First-principles data

At the PBE0-D3(BJ)/SMD//B3LYP-D4 with no outer waters level, the aqueous conversion of [Cu(CN)(H2O)3] (roughly tetrahedral, singlet, ligand bound by 1 C) to [Cu(CN)(H2O)2] (trigonal planar, singlet, ligand bound by 1 C) (balanced by liquid water; ligand, in any protonation state: cyanide) (remark: not checked against measurements) shows a standard free energy change ΔG° at 25 °C of -7.7 kJ/mol.
At the optB88-vdW//rev-vdW-DF2 level, surface-bound WOF₃ on silicon-terminated tetragonal WSi₂(112) (remark: the same calculation in rev-vdW-DF2 missed its lab check on binding energies; some starts fell apart, so it may be short-lived) shows an adsorption Gibbs free energy ΔG_ads(T, p) at T = 200 °C and p = 10 Pa, harmonic approximation of -1.86 eV, an adsorption Gibbs free energy ΔG_ads(T, p) at T = 300 °C and p = 10 Pa, harmonic approximation of -1.56 eV and an adsorption Gibbs free energy ΔG_ads(T, p) at T = 400 °C and p = 10 Pa, harmonic approximation of -1.26 eV.